Calculated properties

[r2SCAN+rVV10] AlPd4 (P213, No. 198), Ni_Pd center (site 1 of 2), 3.12% Ni: density of states N(E) averaged over approximately EF ± 0.4 eV = 0.646 states/eV per atom
[HISS] Ni2YbAsP (Fmm2, No. 42): volume = 15 Å^3/atom
[DFT (r2SCAN)] In2TaTi3C2(11-20) surface (P3m1, No. 156), 4.7 Å film: density of states N(E) averaged over approximately EF ± 0.2 eV = 0.671 states/eV per atom
[sX-LDA] AuMgCa2(110) surface (P4/mmm, No. 123), 5.1 Å film (remark: doubtful: it includes the strain energy of another functional's geometry): specific surface energy = 0.6 J m-2